DFT results

formula	symmetry	system	method	remark	result	observed
scandium gallium nitride ScGaN$_{2}$	#156	(11$\bar{2}$0) face, slab thickness = 6.8 Å	PBEsol	doubtful: it includes the strain energy of another functional's geometry	surface energy 1.53 J/m2	-
ruthenium nickel germanide RuNiGe$_{2}$	#4	-	MACE-MPA-0 (machine-learned potential)	-	lowest optical phonon at the zone centre (negative if imaginary) 98.55 cm⁻¹	-
Pb4CdTe5	I4/m	(110) surface, 21.2 Å film	HSE06	-	calculated smallest direct gap 1.305 eV	-
HfTa2Si6	-	(001) film, about 13 Å thick ({0001} on the underlying hexagonal axes), with Sn for the outermost Si	PBE	-	work function 3.92 eV	-
cadmium phosphide Cd$_{2}$P$_{3}$	#12	-	PBEsol	-	density 5.117 g/cm³; mean distance to the nearest neighbour 2.371 Å; lattice constant a 6.331 Å; lattice constant b 15.12 Å; lattice constant c 5.147 Å; β of the conventional cell 123.2 °	-
beta-Ag$_{2}$Te	#14	(0 1 0) face, slab thickness = 6.6 Å	PBEsol	-	surface energy 0.31 J/m2	-
WHfTi2O8	P2	-	PBEsol	-	volume 12.3 Å³/atom	-
molybdenum sulfide MoS$_{2}$	#8	-	PBE+D3(BJ)	-	lattice constant a 5.459 Å; lattice constant b 3.152 Å; lattice constant c 6.256 Å; density 5.161 g/cm³; mean distance to the nearest neighbour 2.399 Å; mean distance from S to its 3 nearest neighbours 2.399 Å	MoS2 (molybdenite, P63/mmc): density = 5.05 g/cm³
NbSSe	#160	2D sheet, 3-layer	rev-vdW-DF2	doubtful	work function 5.85 eV	-
aluminum phosphide AlP	-	(110) thin film, thickness of about 10 Å, with substitution of the outermost P by N	PBE	-	calculated band gap 0.26 eV	-
Pb4SSe3	C2/m	-	r2SCAN	-	lattice constant a 7.502 Å; lattice constant b 4.333 Å; lattice constant c 14.37 Å; density 7.925 g/cm³; mean distance to the nearest neighbour 3.054 Å; mean distance from S to its 6 nearest neighbours 3.008 Å	-
K2OsBr6	Fm-3m	neutral Os vacancy, 36-atom cell	PBEsol	-	density of states within about 0.4 eV of the Fermi level 0.676 states/eV per atom; spin polarisation near the Fermi level -18.76 %; net spin moment of the cell 6.878 μB; largest spin moment on one atom 1.692 μB	-
SnS2	Fd-3m	-	HSE06@PBE	-	calculated smallest direct gap 2.085 eV	SnS2 (CdI2 type (C6), P-3m1): smallest direct gap = 2.88 eV (direct transition, optical absorption)
ZrTiBr3Cl3	P31m	neutral Br vacancy, 24-atom cell, from the pure elements	PBE+D3(BJ)	-	formation energy 3.53 eV	-
calcium aluminum germanide CaAl$_{2}$Ge$_{2}$	#164	(11$\bar{2}$0) face, slab thickness = 8.4 Å	PBE	-	mean distance to the nearest neighbour 2.631 Å; distance between the film's outermost nuclei 6.758 Å; shortest distance between two atoms 2.513 Å	-
calcium magnesium cadmium fluoride Ca$_{2}$MgCdF$_{8}$	#25	-	PBE	-	density 3.932 g/cm³; mean distance to the nearest neighbour 2.265 Å; lattice constant a 3.837 Å; lattice constant b 5.393 Å; lattice constant c 7.528 Å; mean distance from Cd to its 8 nearest neighbours 2.360 Å	-
rubidium gold chloride RbAuCl$_{3}$	#12	-	r2SCAN	-	formation energy -1.21 eV/atom	-
titanium oxide TiO$_{2}$	#62	(0 0 1) face, slab thickness = 13.5 Å	r2SCAN	-	electron affinity 3.88 eV	TiO2 (rutile, P42/mnm): electron affinity = 4 eV (single crystal, derived from Au barrier height, assuming effective mass 9 m0, Au Schottky barrier)
SnGeSe4	P2/m	neutral Se-on-Ge antisite, under +1.5% of biaxial strain in the (100) plane ({0001} on the underlying hexagonal axes), 24-atom cell, from the pure elements	rev-vdW-DF2	doubtful: it includes the strain energy of another functional's geometry	formation energy 0.72 eV	-
niobium carbide Nb$_{2}$C	#164	(11$\bar{2}$0) face, slab thickness = 7.8 Å	PBEsol	-	work function 3.44 eV	-
In$_{2}$AlPAs$_{2}$	#8	(0 1 0) face, slab thickness = 4.1 Å	HSE06@PBE	-	calculated smallest direct gap 2.479 eV	-
PdAs2	Pa-3	Sn substituting for As, 1 in 16	r2SCAN	-	substitution energy 0.59 eV	-
Ba2ZrSnO6	P4/mmm	neutral O vacancy (next to 2 Sn), 30-atom cell, from the pure elements	SevenNet-0 (machine-learned potential)	-	formation energy 4.28 eV	-
SnSi$_{5}$C$_{4}$Ge$_{2}$	#156	neutral Si antisite on the Ge site (3-fold site), supercell size: 36 atoms	PBE	-	density of states within about 0.4 eV of the Fermi level 0.166 states/eV per atom	-